First-principles data

compound; system; functional; remark; result
near-interfacial Ga_i defect in an a-HfO2/a-In3GaZn2O8 stack; 3.5 Å into the amorphous HfO2 from interface 1, bonded to 5 O at charge +3, bonded to 1 Hf + 3 O at charge +1; HISS; "one site in one model; one charge is only metastable; not converged with the cell's size; the same calculation in HSE06 missed its lab check"; "ε(+3/+2) − E_VBM, a-In3GaZn2O8 4.02 eV; ε(+3/+1) − E_VBM, a-In3GaZn2O8 3.43 eV"
N_O with added H near the a-Al2O3/a-In3GaZn2O8 interface; in the amorphous In3GaZn2O8, 2.4 Å away from interface 1; HISS; "one site in one model; a metastable level in HSE06; the glass itself may hold the carrier; the passivant doesn't stay bonded at the defect; includes a wider rearrangement of the stack; its depth differs with its charge; the same calculation in HSE06 missed its lab check"; ε(+5/+4) − E_VBM, a-In3GaZn2O8 2.61 eV